Simulation summary

[PET-OMat-S (machine-learned potential)] CoNi2CuSn4 (P3m1) (remark: without LO-TO splitting): top zone-centre optical mode = 236 1/cm
[PET-MAD-S 1.6 (machine-learned potential)] InRhF6 (R-3, rhombohedral) (remark: without LO-TO splitting): top zone-centre optical mode = 588 1/cm
[PBEsol] AgAu2In (Cmc21) (remark: without LO-TO splitting): top zone-centre optical mode = 162 1/cm
[r2SCAN] Ti3Ru4Zn (R-3m, rhombohedral) (remark: without LO-TO splitting): top zone-centre optical mode = 289 1/cm
[PBEsol] CsNaMnH6 (F-43m, cubic) (remark: without LO-TO splitting): top zone-centre optical mode = 1699 1/cm
[PBEsol] Cd2ZnSe2Te (P3m1, trigonal) (remark: without LO-TO splitting): top zone-centre optical mode = 216 1/cm
[r2SCAN] HfOS (P2_13, cubic), uniaxially strained by +1.5% along [001] (remark: without LO-TO splitting): top zone-centre optical mode = 597 1/cm
[LDA] Mn2NiSi (I4/mmm) (remark: without LO-TO splitting): top zone-centre optical mode = 364 1/cm